PBE run on Ti2CS MAX phase finished: average DOS within approximately ±0.2 eV of the Fermi level = 0.269 states/eV per atom
PW91 run on B2 HfCo (space group Pm-3m) finished: average DOS within approximately ±0.2 eV of the Fermi level = 0.868 states/eV per atom, mean Fermi speed = 3.735 10⁵ m/s, spin polarisation of the electronic states near the Fermi level = 1.61 %, largest local magnetic moment (spin contribution) = 0.872 μB
LDA run on HfZrN2 (space group P4/mmm), under biaxial strain of +0.8% in the (001) plane finished: average DOS within approximately ±0.2 eV of the Fermi level = 0.312 states/eV per atom, mean Fermi speed = 10.04 10⁵ m/s
r2SCAN run on Be3AlPBi2 (space group P-6m2) finished: average DOS within approximately ±0.2 eV of the Fermi level = 0.224 states/eV per atom
r2SCAN run on Li2AgBi (space group F-43m) (remark: doubtful) finished: average DOS within approximately ±0.2 eV of the Fermi level = 0.022 states/eV per atom
WC run on B2 TiRh (space group Pm-3m) finished: average DOS within approximately ±0.2 eV of the Fermi level = 1.384 states/eV per atom, mean Fermi speed = 3.539 10⁵ m/s
LDA run on ScAs (space group Fm-3m), pressure: 16 GPa finished: average DOS within approximately ±0.2 eV of the Fermi level = 0.130 states/eV per atom
PBE run on GaBAsSb (space group Pmm2), -1.5% uniaxial strain along [100] finished: average DOS within approximately ±0.2 eV of the Fermi level = 0.079 states/eV per atom, strain-induced change in total energy = 1.681 meV per atom, σ (uniaxial, tension positive) = -1.558 GPa